DFT results

MgCdZn2Se3S [Cm] | PBEsol | mean distance from S to its 4 nearest neighbours: 2.441 Å | mean distance from Se to its 4 nearest neighbours: 2.514 Å
Sr₄MgZnSb₄ [No. 8] | HSE06 (remark: doubtful: it includes the strain energy of another functional's geometry) | energy of mixing from Sr2MgSb2 and Sr2ZnSb2 in the Cmc21 structure: 2.414 meV/atom
Ra₂CaSeO₆ [No. 225] | r²SCAN | mean electron mass: 0.47 electron masses
IrPtNi₂Al₄ [No. 8], copper incorporated on the nickel sublattice (Cu_Ni) (next to 8 Al, 4 Ir, 1 Ni and 1 Pt), 1 out of 8 | r²SCAN+rVV10 | substitution energy: 0.68 eV